DFT results

Within CCSD(T)//ωB97X-D3(BJ), gaseous Zn(NHtBu) (name: (tert-butylamido)zinc) (remark: not checked against measurements; spin-contaminated) is found to have a vertical ionization energy of 7.61 eV.